Task: estimate the LDA result for WPt (Pmma).
Answer: bulk modulus 341 GPa